O5 Sb1 Ta1 [Pm]; PBE; bulk modulus 177 GPa